Computed values

interstitial oxygen near the interface between amorphous HfO$_{2}$ and the underlying amorphous InGaZnO$_{4}$, 3.8 Å into amorphous HfO$_{2}$ from interface 1, bonded to 3 Hf at charge +2 and to 1 Ga + 2 Hf + 1 In at charge -2 | DFT-HSE06 (remark: one site in one model; one charge is only metastable; the defect moves or rebonds away from this site; this method missed its lab check; includes rebonding) | vertical charge transition level above the VBM of amorphous InGaZnO$_{4}$ (charge -1 → 0): 0.45 eV | relaxation energy after the vertical transition from charge -1 to 0: 2.51 eV | total mass-weighted displacement, 0/-1: 6.1 amu^½ Å
Ga on Si's site near the interface of amorphous SiO2 on amorphous InGaZnO4, 1.9 Å into the amorphous SiO2 from interface 1, at a site bonded to 4 O | DFT-HSE06 (remark: one site in one model; this method missed its lab check) | vertical charge transition level above the VBM of amorphous InGaZnO$_{4}$ (charge 0 → -1): 3.01 eV | relaxation energy after the vertical transition from charge 0 to -1: 1.44 eV | vertical charge transition level above the VBM of amorphous InGaZnO$_{4}$ (charge -1 → 0): 0.36 eV | relaxation energy after the vertical transition from charge -1 to 0: 1.21 eV | total mass-weighted displacement, 0/-1: 3.9 amu^½ Å